{"formula": "Al diffusion along the Σ9 (221)[11̄0] STGB in fcc Ir", "xc": "RPBE", "remark": "the same calculation in r2SCAN missed its lab check", "energy of the substitutional Al above the most stable state of Al there [eV]": 0.00, "energy of the pair of substitutional Al and a vacancy on Ir sites above the most stable state of Al there [eV]": 1.11, "energy of the Al interstitial or interstitialcy above the most stable state of Al there [eV]": 1.16}
{"formula": "Al diffusion along the Σ17 (530)[001] symmetric tilt grain boundary in bcc Mo", "xc": "r2SCAN", "remark": "this method missed its lab check", "energy of the substitutional Al above the most stable state of Al there [eV]": 0.00, "energy of the pair of substitutional Al and a vacancy on Mo sites above the most stable state of Al there [eV]": 1.23, "energy of the Al interstitial or interstitialcy above the most stable state of Al there [eV]": 1.08}